Computed values

According to DFT (PBEsol), Zr diffusion along the coincidence interface of Cu(001) with TiN(001) (matched at 13:9 surface cells, rotated by 33.7°, TiN strained by 1.5% and 1.5%) (remark: the same calculation in r2SCAN missed its lab check; an idealized interface) has a substitutional Zr energy relative to the most stable Zr site there of 0.01 eV, a relative energy of the substitutional Zr–vacancy pair on Cu sites, referenced to the most stable Zr state there of 0.00 eV and a relative stability of the Zr interstitial/interstitialcy (energy above the lowest-energy Zr state there) of 0.20 eV.

According to RPBE, Zr diffusion along the Σ5(310)[001] symmetric tilt GB in bcc Mo (remark: the same calculation in r2SCAN missed its lab check) has a substitutional Zr energy relative to the most stable Zr site there of 0.00 eV, a relative energy of the substitutional Zr–vacancy pair on Mo sites, referenced to the most stable Zr state there of 0.91 eV and a relative stability of the Zr interstitial/interstitialcy (energy above the lowest-energy Zr state there) of 1.92 eV.